Simulation summary

Rh₃(AsO₄)(PO₄)₂ (No. 63) by r²SCAN => average volume per atom 10.9 Å^3/atom